First-principles data

[DD-PBE0] interstitial H in amorphous InGaZnO4 (cooled at 270 K/ps), 168-atom sample no. 5, Fermi level at the conduction band minimum, against ½H2 (remark: a learned potential made the glass; the activation energy is too high, to judge by measurements): formation plus migration energy for long-range diffusion, from the lowest-energy site, charge state +1 = 0.39 eV